Computed values

- c-In2O3, complex formed by substitutional Ga on the In site and substitutional Mo on the In site, charge +2, spin 1/2, on the In site with 6 O at a mean 2.19 Å and the In site with 6 O at a mean 2.19 Å, about C1 symmetry, nucleus: In with 6 O at 2.12 to 2.29 Å, 3.38 Å from the atom with the most spin: HSE (remark: the isotropic part lacks core polarization) smallest-magnitude principal value of the ¹¹⁵In hyperfine tensor 181 MHz, indium-115 hyperfine tensor eigenvalue with the second-largest absolute value 181 MHz, ¹¹⁵In HFC tensor principal value of greatest magnitude 195 MHz